Calculated properties

formula	symmetry	system	method	remark	net spin on the atom (in its Voronoi cell) [electrons]
monoclinic HfO2	P21/c	In on Hf's site next to La on Hf's site, charge -1, spin 1/2, about C1 symmetry, nucleus: La with 7 O at 2.24 to 2.48 Å, part of the defect, 4.42 Å from the atom with the most spin	r2SCAN on HSE06 geometries	this charge is never the stable one	0.025